Computed values

monoclinic HfO₂(001) with 7.6 bridging OH nm⁻², etch step *Hf + *OH + HF(g) + H2O(g) → *Hf-F + H2O(g) + H2O(g) (HF turning OH into H2O, with H2O as the proton's relay), 1.06 nm² supercell; RPBE//r2SCAN+rVV10 (remark: not checked against measurements; a better way to the gas may need less); E_des,total (both gaseous products) 0.61 eV
SiO₂ (amorphous, Si-CH₃ coverage 4.1 nm⁻²), etch step (*O)2Si(CH3)2 + HF(g) + NH3(g) → (*O)2SiF(CH3) + CH4(g) + NH3(g) (HF replacing CH3, with NH3 as the proton's relay), at the Si atom initially bonded to two O (1.64, 1.65 Å) and two C (1.84, 1.85 Å), 1.84 Å bond cleaved, 1.45 nm² surface cell; RPBE//r2SCAN+rVV10 (remark: not checked against measurements; a better way to the gas may need less; may include the release of crowding strain; one patch of a glass that a learned potential made; one site of one small amorphous model); E(both gaseous products desorbed) − E(both adsorbed) -0.12 eV
amorphous InGaZnO4 with 6.9 OH per nm², etch step *Zn + *OH + HF(g) + H2O(g) → *Zn-F + H2O(g) + H2O(g) (HF turning OH into H2O, with H2O as the proton's relay, with its F going to Zn), 1.16 nm² cell; r2SCAN+rVV10 (remark: not checked against measurements; a better way to the gas may need less; one patch of a glass that a learned potential made; the surface is metastable, as it has a lower form); E_des,total (both gaseous products) 2.42 eV
Si(111), with one H on each top Si atom, etch step (*Si)SiF3 + HF(g) + H2O(g) → *SiH + H2O(g) + SiF4(g) (HF breaking the last Si-Si back bond, with H2O as the proton's relay; once the site has reacted with 2 HF), 1.15 nm² cell; r2SCAN+rVV10 (remark: not checked against measurements; a better way to the gas may need less; the product probably lies well above its usual form); E_des,total (both gaseous products) 0.60 eV